Calculated properties

crystal	symmetry	method	electron mass m* in the basal (ab) plane [m0]	m_e* along c [m0]
CsLiZrCl6	P-31c, No. 163	r2SCAN+rVV10	23	19